Calculated properties

compound, symmetry, functional, density [g/cm³], energy above competing phases [meV/atom], cohesive energy [eV/atom]
AgGe2SbTe4, "R-3m, #166", r2SCAN+rVV10, 6.76, 42, 3.06